Computed values

With SCAN, we obtain for Cs2AgBiIBr5 (I4mm) a CBM effective mass of 0.27 m_e.

With r²SCAN+rVV10, we obtain for CdZnS₂ (Ima2) a CBM effective mass of 0.17 m_e.

Calculations on HfZrO₄ (Pc) (-1.6% biaxial strain parallel to (001)) with DFT-PBEsol (remark: doubtful) yield a CBM effective mass of 1.58 m_e.

With LAK, we obtain for BaSr₂Ti₃O₉ (P4/mmm) ([110] axis strained uniaxially by +3%) a CBM effective mass of 0.64 m_e.